Crystal & Space group & Theory & Ba 5d projected DOS at the Fermi level (states/eV per Ba atom) & Ag 4d projected DOS at the Fermi level (states/eV per Ag atom) & Ga 4s projected DOS at the Fermi level (states/eV per Ga atom) & Ga 4p projected DOS at the Fermi level (states/eV per Ga atom) \\
\hline
Ba₃Ag₂Ga₂ & C2/m & r²SCAN & 0.93 & 0.029 & 0.039 & 0.84 \\